C on B's site in free-standing monolayer h-BN was studied in r2SCAN+rVV10 (remark: the electrons may not be bound; such values missed their lab check), where its transition level above valence band (0/-1) equals 5.25 eV and its transition level relative to the vacuum level (0/-1) equals -0.79 eV.

An O atom (bonded to 3 In and 1 Ga; 2.61 Å from the defect) at interstitial H (charge -1; as a hydroxyl; nearest metals Ga at 2.2 Å, In at 2.6 Å, In at 2.6 Å, Zn at 2.9 Å and In at 3.4 Å) in melt-quenched amorphous InGaZnO4 (quench rate 270 K/ps) was studied in LAK on r2SCAN geometries (remark: such values missed their lab check; a learned potential made the glass; it may ionize in a larger cell; metals trap two of the electrons, and in HSE06 such forms are almost never as stable as charge +1), where its quadrupole coupling C_Q of ¹⁷O equals -1.75 MHz.

the gas-phase ligand exchange MoO2Cl2 + Al(N(CH3)2)3 → MoO2(N(CH3)2)Cl + Al(N(CH3)2)2Cl was studied in transition-state theory with Eckart tunneling on PW6B95-D3(BJ)//ωB97X-D3(BJ) (remark: not checked against measurements; overstated, as the saddle lies below the reactants; the pair may be trapped as a complex), where its log10 of the rate constant in cm³ molecule⁻¹ s⁻¹ (100 °C, high-pressure limit) equals -9.7, its log10 of the rate constant in cm³ molecule⁻¹ s⁻¹ (200 °C, high-pressure limit) equals -10.7, its log10 of the rate constant in cm³ molecule⁻¹ s⁻¹ (300 °C, high-pressure limit) equals -11.6 and its log10 of the rate constant in cm³ molecule⁻¹ s⁻¹ (400 °C, high-pressure limit) equals -12.3.

The etch step HF(g) → F (on 2 Cu) + H (on 2 Cu) (HF breaking its H-F bond) on bare Cu(100) (1.01 nm² cell) was studied in r2SCAN+rVV10, where its F-H distance at the transition state (a bond that the reaction breaks) equals 1.28 Å and its lower bound on the transition state's imaginary frequency equals 1159 cm-1.